How well do first-principles methods describe Eu3SiO5 (P4/ncc)?

Net moment. Calculations give 2.333 μB/atom with DFT-r2SCAN. Experiment gives 2.23 μB (saturation moment per atom, 0 K).